Simulation summary

We ran DFT-HSE06 on Ir_Pd point defect in a free-standing Cairo-pentagonal PdSe2 monolayer (remark: such sites, shapes and spins missed their lab check) and found that its Ir–Se bond length to the nearest neighbor (q = -1) is 2.38 Å and its Bader partial charge on the Ir atom, cell charge -1 is -0.02 e.

We ran DFT-HSE06 on Pt-site Ir in free-standing 1T-PtSe2 single layer (remark: such sites, shapes and spins missed their lab check) and found that its Ir–Se bond length to the nearest neighbor (q = -1) is 2.49 Å and its Bader partial charge on the Ir atom, cell charge -1 is 0.26 e.